Calculated properties

* α-quartz SiO<sub>2</sub>, C–As complex (C<sub>O</sub>–As<sub>Si</sub>), spin state with total moment 0 μB for defect charge +1 and 1 μB for defect charge 0: DD-r²SCAN (remark: it has rearranged away from the named sites; the same atoms are lower as another defect; such values missed their lab check) emission width at 0 K (electron capture at charge +1) 0.68 eV, emission width at 0 K (hole capture at charge 0) 0.69 eV
* clean Rh(111), band of the up-and-down vibration of H bonded to three Rh (one mode per cell) at the reacting site before the step C5H5* + H* → CpH (earlier: CpH dissociates at a bond to H), slab model with a cell area of 1.0 nm²: r²SCAN+rVV10 (remark: such values missed their lab check in r2SCAN+rVV10) harmonic wavenumber 1116 cm-1, harmonic wavenumber with D in place of H 789 cm-1
* gaseous SiF3Cl, name: chlorotrifluorosilane: G0W0@ωB97X-D3(BJ)//ωB97X-D3(BJ) (remark: not checked against measurements) binding energy of occupied level 8 (counted from the highest, with levels of like energy grouped) 20.8 eV, binding energy of occupied level 9 (counted from the highest, with levels of like energy grouped) 26.8 eV, binding energy of occupied level 10 (counted from the highest, with levels of like energy grouped) 38.4 eV, binding energy of occupied level 11 (counted from the highest, with levels of like energy grouped) 39.2 eV
* the reaction NH3* → NH2* + H* on Ru(10-15) precovered with 8.9 NH per nm², 1.35 nm² cell: rev-vdW-DF2 (remark: not checked against measurements) reaction energy (each species adsorbed separately) -0.31 eV
* Cl atom transfer from adsorbed Al(CH<sub>3</sub>)<sub>3</sub>Cl to the Al-terminated NiAl(100) surface, leaving Al(CH<sub>3</sub>)<sub>3</sub>*: r²SCAN+rVV10//rev-vdW-DF2 (remark: this method puts whole depositions too far uphill; a bond is so stretched that an adsorbate may be little more than its pieces) reaction energy (each species adsorbed separately) -0.23 eV
* an O vacancy near the interface of SiO2 on the polar faces of Al0.25Ga0.75N, 5.9 Å into the amorphous SiO2 from interface 1, the metal face, (0001), of Al0.25Ga0.75N against SiO2, total charge 0, reaction: among the atoms of Si-Si + H2, a step that breaks H-H and forms Si-H and Si-H: HSE06 hybrid DFT (remark: one path at one site in one model; a more direct path may be much lower; may include a change elsewhere in the stack; not checked against measurements) reverse barrier 4.56 eV
* HfZrO<sub>4</sub> (space group Pc), Fe-on-Hf substitution (Fe<sub>Hf</sub>), spin state with total moment 5 μB for defect charge -1 and 4 μB for defect charge -2: r2SCAN meta-GGA (remark: such energies were too low in their lab check) vertical emission energy if radiative (electron capture at charge -1) 0.70 eV, vertical photoionization energy (electron release from charge -2) 2.36 eV
* reaction Ir(MeCp)(chd)* → Ir(cyclo[CH2CHCHCHCHCH])(MeCp)* + H* on Ir(211) precovered with 7.7 CO per nm², 1.82 nm² cell, chd: 1,3-cyclohexadiene: harmonic transition-state theory on RPBE//rev-vdW-DF2 (remark: any barrier to entering the layer is left out; may be too fast, as any rise to the separated fragments isn't counted) log10 of the reaction probability per collision from the gas (300 °C, if the layer doesn't block it) -39.7
* polar orthorhombic (Pca21) ZrO2 with V on 3.12% of the cation sites and N on 1.56% of the anion sites, stress-free, one quasi-random Zr31VO63N cell, uniform polarization reversal through the tetragonal structure: GGA-PBEsol (remark: the same calculation in r2SCAN+rVV10 missed its lab check; real films switch at far lower fields) intrinsic coercive field from the path's steepest slope (forward) 9.3 MV/cm, intrinsic coercive field from the path's steepest slope (backward) 11.1 MV/cm
* SiHCl<sub>3</sub> on the hydroxylated (111) surface of cubic bixbyite In<sub>2</sub>O<sub>3</sub>, 3.4 bridging OH nm⁻², associative (non-dissociative) adsorption at 0.56 nm⁻²: HSE06-D3//r²SCAN+rVV10 (remark: not checked against measurements) adsorption energy (negative if bound) -1.66 eV
* pristine GaAs(110) after adsorption of 2.2 HCl/nm², removal of one surface atom as GaCl3(g), in-plane supercell area: 1.35 nm2: rev-vdW-DF2//r²SCAN+rVV10 (remark: not checked against measurements; an upper bound) removal energy (at the easiest site found, with any ligands taken from the surface) 2.84 eV
* clean (110) facet of In<sub>0.5</sub>Ga<sub>0.5</sub>As, etch step *Ga + *AsH2 + HF(g) → *Ga-F + AsH3(g) (HF turning AsH2 into AsH3, with its F going to Ga; once the site has reacted with 2 HF), lateral cell size: 1.46 nm²: r²SCAN+rVV10 (remark: the alloy is an ordered stand-in; the saddle covers only a later part of the step) change in the cell's outward dipole (at the transition state, from the surface before the step) 0.07 e Å
* AlP (F-43m) with Be on 3.12% of the Al sites (7.6×10²⁰ cm⁻³), periodic array of neutral dopants, at the undoped r2SCAN lattice, no spin-orbit coupling: HSE06 on r²SCAN geometries (remark: this method missed its lab check) optical effective mass of the holes 0.613 m_e, unscreened plasma energy 1.31 eV
* antipolar orthorhombic (Pbca) HfO<sub>2</sub> co-doped with 6.25 cat.% Ba and 12.5 cat.% Ta, relaxed lattice parameters and positions (zero stress), one Hf<sub>26</sub>Ta<sub>4</sub>Ba<sub>2</sub>O<sub>64</sub> SQS, no configurational averaging: HSE06 on r²SCAN+rVV10 geometries (remark: not checked against measurements) calculated band gap (counting any defect levels) 4.40 eV
* hydroxylated m-HfO<sub>2</sub>(001) with 7.6 bridging OH per nm², reaction O-Zr(NMe2)3* + H2O → O-Zr(NMe2)2(OH)* + HNMe2 (co-reactant's ligand exchange; following O-H* + Zr(NMe2)4 → O-Zr(NMe2)3* + HNMe2; the grafted Zr is bonded to two O and one OH of the surface), computational cell spanning 1.06 nm^2: RPBE//r²SCAN+rVV10 (remark: not checked against measurements) adsorption energy before reaction (negative if bound) -0.10 eV, reaction energy (from the separated reactants to the separated products) -0.44 eV, reaction energy (from the separated reactants to the separated products, at the best site found) -1.74 eV, reaction energy (from the separated reactants to the adsorbed products, before desorption) -0.24 eV, desorption energy of the gaseous product -0.20 eV
* a-InZnO (In:Zn = 1:2), O atom (bonded to 3 In and 1 Zn at 1.97 to 2.63 Å), quenched structure 3, no defects: HSE06 on r²SCAN geometries (remark: such values missed their lab check; a learned potential made the glass) quadrupole coupling C_Q of ¹⁷O -2.28 MHz